First-principles data

- Cl on a Ni site at the Σ7 (321)[-111] symmetric tilt grain boundary of CsCl-structured NiAl, solute at the Ni site with the most free volume, 1 atom per 0.92 nm²: r2SCAN meta-GGA (remark: not checked against measurements) E_seg relative to a substitutional site in bulk NiAl (negative if bound) -1.58 eV